DFT results

Formula  Space group  Case  Method  Remark  Result
α-aluminum(III) oxide  -  W_i, total magnetization (μB): 1 for q = -1, 0 for q = -2  HISS  one charge is never the lowest (negative U); such values missed their lab check  vertical PL energy, conduction band electron captured by the defect at q = -1 0.68 eV; vertical absorption energy for exciting an electron from the defect at charge -2 to the conduction band 2.92 eV; photon energy of vertical emission on hole capture at charge -2, if radiative 6.53 eV; E_abs for hole photoemission to the valence band from q = -1 (vertical) 8.77 eV
the reaction Ru(acac)2(CO)2* + H* → Ru(acac)(CO)2* + Hacac* on Ru(0001) precovered with 7.5 H per nm²  -  1.59 nm² cell, Hacac: acetylacetone (enol), acac: acetylacetonate  optB88-vdW//rev-vdW-DF2  the same calculation in rev-vdW-DF2 missed its lab check on clean surfaces' barriers; only an estimate, as no saddle converged  reaction barrier referenced to the separately adsorbed reactants 1.57 eV
HfZrO4  Pc  Al on Zr's site next to W on Hf's site, polar orthorhombic phase, Hf and Zr in alternate (001) planes, charge -1, spin 1, about C1 symmetry, nucleus: O with 1 W at 2.10 Å, 2 Zr at 2.15 to 2.27 Å and 1 Hf at 2.25 Å, 2.1 Å from the atom with the most spin  DFT-HSE06  -  isotropic ¹⁷O HFCC 1.22 MHz; anisotropic part b of the ¹⁷O hyperfine interaction (A∥ = a_iso + 2b) 1.94 MHz; net spin within the atom's Voronoi cell 0.061 electrons; p-projected spin magnetization within the atom's PAW sphere 0.013 electrons
fcc Cu Σ9 (114)[1-10] symmetrical tilt grain boundary containing Ru  -  substituted for Cu, areal solute concentration 3.69 atoms/nm²  PBEsol + Landauer transport  the same calculation in r2SCAN missed its lab check on pure metals' clean boundaries; a lower structure may exist; may not be converged  impurity-induced excess boundary resistance (resistance × area) 0.268 fΩ m²; resistance-area product 0.385 fΩ m²; average probability of electron reflection 30.4 %; specific Landauer conductance (per unit area) 0.7900 ×10¹⁵ S/m²